First-principles data

rev-vdW-DF2//r²SCAN+rVV10 run on rearranged form of amorphous Si3N4 with F and NH, after replacing 0.9 N per nm² by 3 F each, 1.16 nm² surface cell (remark: one patch of a glass that a learned potential made) finished: shift of the vacuum level from the unmodified surface, relative to the potential deep in the slab = 0.24 eV
r²SCAN+rVV10 run on hydroxylated anatase TiO2(001), with 4.7 terminal OH per nm², after adsorbing 0.8 HF per nm², 1.28 nm² cell (remark: a rebuilt layer, which a real surface needn't reach) finished: shift of the vacuum level from the unmodified surface, relative to the potential deep in the slab = -0.17 eV
r²SCAN+rVV10 run on hydroxylated monoclinic HfO2(001), with 7.6 bridging OH per nm², after replacing 0.9 OH per nm² by Cl, 1.05 nm² cell finished: shift of the vacuum level from the unmodified surface, relative to the potential deep in the slab = 0.34 eV
rev-vdW-DF2//r²SCAN+rVV10 run on AlN(10-10), with one F on each top Al and one H on each top N, after adsorbing 2.2 HF per nm², 0.93 nm² surface cell (remark: a rebuilt layer, which a real surface needn't reach) finished: shift of the vacuum level from the unmodified surface, relative to the potential deep in the slab = -1.36 eV